Task: estimate the transition-state theory on rev-vdW-DF2//r²SCAN+rVV10 result for the reaction HfCp(NMe2)3 → Hf(C5H5)(NMe2)2* + NMe2* (HfCp(NMe2)3 = (cyclopentadienyl)tris(dimethylamido)hafnium) on hydroxylated monoclinic HfO$_2$($\bar{1}$11) slab with a terminal OH density of 2.3 nm⁻² and a bridging OH density of 2.3 nm⁻² (cell footprint 1.31 nm², gas pressure set to 10 Pa) (remark: this method missed its lab check on sticking probabilities; the product can fall back, so it assumes a further step that takes 1 s; with estimated vibrations).
Answer: log10 of the net rate per site in s⁻¹, ignoring competing reactions (150 °C) 1.4, log10 of the net rate per site in s⁻¹, ignoring competing reactions (250 °C) -1.0, log10 of the net rate per site in s⁻¹, ignoring competing reactions (350 °C) -3.7 and log10 of the net rate per site in s⁻¹, ignoring competing reactions (450 °C) -5.7